Computed values

| crystal | symmetry | system | functional | remark | result |
|---|---|---|---|---|---|
| W<sub>2</sub>NbS<sub>3</sub>Te<sub>3</sub> | Cm, #8 | two-dimensional structure, 3 layers | r2SCAN+rVV10 | - | D(E) averaged from about 0.2 eV below to about 0.2 eV above E<sub>F</sub> 0.386 states/eV per atom |
| Zn<sub>5</sub>MnHf<sub>6</sub>(001) surface | Immm, #71 | 20.5 Å film | HSE06 hybrid DFT | - | D(E) averaged from about 0.2 eV below to about 0.2 eV above E<sub>F</sub> 0.467 states/eV per atom |
| MnScGe | P-62m, #189 | - | DFT (PBEsol) | - | D(E) averaged from about 0.2 eV below to about 0.2 eV above E<sub>F</sub> 0.525 states/eV per atom; spin polarisation in the vicinity of the Fermi level -22.55 %; maximum site-projected spin moment 2.271 μ_B |
| AgSr<sub>2</sub>(110) surface | C2/m, #12 | 12.0 Å film | HSE06 hybrid DFT | - | D(E) averaged from about 0.2 eV below to about 0.2 eV above E<sub>F</sub> 0.649 states/eV per atom |
| Hf3RhPd2Al3 | - | (10-10) film, about 12 Å thick (on the ordered crystal's own axes), with Li for the outermost Pd | r2SCAN meta-GGA | - | D(E) averaged from about 0.2 eV below to about 0.2 eV above E<sub>F</sub> 0.780 states/eV per atom |
| ZnAg<sub>2</sub>Mg(110) surface | Fm-3m, #225 | 4.5 Å film | BLYP | doubtful | D(E) averaged from about 0.2 eV below to about 0.2 eV above E<sub>F</sub> 0.495 states/eV per atom |
| Ag<sub>3</sub>Co<sub>4</sub>Ir(11-20) surface | P3m1, #156 | 5.3 Å film | HSE06 hybrid DFT | - | D(E) averaged from about 0.2 eV below to about 0.2 eV above E<sub>F</sub> 0.273 states/eV per atom; spin polarisation in the vicinity of the Fermi level -6.91 %; maximum site-projected spin moment 2.258 μ_B |
| InAg<sub>2</sub>Ca(10-10) surface | P6<sub>3</sub>/mmc, #194 | 8.2 Å film | DFT (PBEsol) | - | D(E) averaged from about 0.2 eV below to about 0.2 eV above E<sub>F</sub> 0.587 states/eV per atom |
| Ga<sub>2</sub>CuPtCa(100) surface | I-4m2, #119 | 4.1 Å film | DFT (PBEsol) | doubtful | D(E) averaged from about 0.2 eV below to about 0.2 eV above E<sub>F</sub> 0.503 states/eV per atom |
| V2W | P-3m1 | (10-10) surface, 3.7 Å film | HSEsol | - | D(E) averaged from about 0.2 eV below to about 0.2 eV above E<sub>F</sub> 0.716 states/eV per atom |
| Cu<sub>6</sub>La<sub>2</sub>P<sub>3</sub>(10-10) surface | P-62m, #189 | 12.4 Å film | r2SCAN meta-GGA | doubtful | D(E) averaged from about 0.2 eV below to about 0.2 eV above E<sub>F</sub> 0.353 states/eV per atom |
| GaLa<sub>3</sub>O(110) surface | P4/mmm, #123 | 5.3 Å film | DFT (PBEsol) | - | D(E) averaged from about 0.2 eV below to about 0.2 eV above E<sub>F</sub> 0.890 states/eV per atom |
| MnScSi(001) surface | P4/nmm, #129 | 13.3 Å film | HSE06 hybrid DFT | - | D(E) averaged from about 0.2 eV below to about 0.2 eV above E<sub>F</sub> 0.260 states/eV per atom; spin polarisation in the vicinity of the Fermi level -26.03 %; maximum site-projected spin moment 2.666 μ_B |
| PtSe4 | P21/c | sheet, 2 layers | r2SCAN+D3(BJ) | - | D(E) averaged from about 0.2 eV below to about 0.2 eV above E<sub>F</sub> 0.294 states/eV per atom |
| Ti4CuBi2 | I4/mcm | (101) surface, 8.7 Å film | DFT (PBEsol) | - | D(E) averaged from about 0.2 eV below to about 0.2 eV above E<sub>F</sub> 1.410 states/eV per atom |
| Po | Pm-3m | (311) surface, 6.0 Å film | r2SCAN+D3(BJ) | - | D(E) averaged from about 0.2 eV below to about 0.2 eV above E<sub>F</sub> 0.311 states/eV per atom |
| Hf3P | I-4 | (110) surface, 15.0 Å film | r2SCAN+SOC | - | D(E) averaged from about 0.2 eV below to about 0.2 eV above E<sub>F</sub> 0.709 states/eV per atom |
| AlMn<sub>2</sub>Mo | Fm-3m, #225 | - | r2SCAN meta-GGA | doubtful | D(E) averaged from about 0.2 eV below to about 0.2 eV above E<sub>F</sub> 0.422 states/eV per atom; Fermi velocity averaged over the Fermi surface 3.501 10⁵ m/s; spin polarisation in the vicinity of the Fermi level -10.69 %; maximum site-projected spin moment 3.458 μ_B |
| nickel monoselenide | P4<sub>2</sub>/mnm, #136 | - | DFT (PBEsol) | - | D(E) averaged from about 0.2 eV below to about 0.2 eV above E<sub>F</sub> 0.716 states/eV per atom |
| β-tungsten monoboride(100) surface | - | 4.7 Å film | HSE06 hybrid DFT | - | D(E) averaged from about 0.2 eV below to about 0.2 eV above E<sub>F</sub> 0.461 states/eV per atom |
| Hf5Zn | Cmmm | (010) surface, 19.4 Å film | r2SCAN meta-GGA | - | D(E) averaged from about 0.2 eV below to about 0.2 eV above E<sub>F</sub> 1.121 states/eV per atom |
| In<sub>2</sub>Pd<sub>3</sub>As(100) surface | Cmc2<sub>1</sub>, #36 | 5.8 Å film | DFT (PBEsol) | doubtful: the cells may differ in a second way, such as a distortion that only some of them made, so their differences needn't come from the stated change | D(E) averaged from about 0.2 eV below to about 0.2 eV above E<sub>F</sub> 0.506 states/eV per atom |
| tetragonal triuranium silicide(101) surface | - | 4.8 Å film | PBEsol+SOC | - | D(E) averaged from about 0.2 eV below to about 0.2 eV above E<sub>F</sub> 2.948 states/eV per atom |
| PdIr<sub>2</sub>Cr(11-20) surface | R-3m, #166 | 6.7 Å film | r2SCAN meta-GGA | - | D(E) averaged from about 0.2 eV below to about 0.2 eV above E<sub>F</sub> 1.101 states/eV per atom |
| Ca2RuGa3 | P63/mmc | (10-10) surface, 4.7 Å film | DFT (PBEsol) | - | D(E) averaged from about 0.2 eV below to about 0.2 eV above E<sub>F</sub> 0.756 states/eV per atom |
| Co<sub>2</sub>CaSiP(100) surface | I4mm, #107 | 5.7 Å film | DFT (PBEsol) | - | D(E) averaged from about 0.2 eV below to about 0.2 eV above E<sub>F</sub> 0.678 states/eV per atom |
| AuMgCa<sub>2</sub>(110) surface | P4/mmm, #123 | 10.2 Å film | sX-LDA | doubtful | D(E) averaged from about 0.2 eV below to about 0.2 eV above E<sub>F</sub> 0.721 states/eV per atom |
| In<sub>2</sub>Rh<sub>3</sub>Mg(10-10) surface | P-3m1, #164 | 3.9 Å film | DFT-LDA | - | D(E) averaged from about 0.2 eV below to about 0.2 eV above E<sub>F</sub> 1.241 states/eV per atom |
| LaPt2Ge | Pnma | (110) surface, 7.7 Å film | DFT (PBEsol) | - | D(E) averaged from about 0.2 eV below to about 0.2 eV above E<sub>F</sub> 0.504 states/eV per atom |
| Mo<sub>5</sub>NbTa<sub>4</sub>(110) surface | P4/mmm, #123 | 4.5 Å film | r2SCAN+D3(BJ)-ATM+SOC | doubtful | D(E) averaged from about 0.2 eV below to about 0.2 eV above E<sub>F</sub> 1.298 states/eV per atom |
| NiRuY<sub>2</sub>(110) surface | Fm-3m, #225 | 7.1 Å film | r2SCAN meta-GGA | doubtful | D(E) averaged from about 0.2 eV below to about 0.2 eV above E<sub>F</sub> 0.658 states/eV per atom |
| HfNbCSn | P6<sub>3</sub>mc, #186 | - | mBEEF | - | D(E) averaged from about 0.2 eV below to about 0.2 eV above E<sub>F</sub> 0.516 states/eV per atom |